Calculated properties

Within N12, ZrPtNi4 [F-43m] (at 5 GPa) is found to have an atomic volume of 12.3 Å³/atom.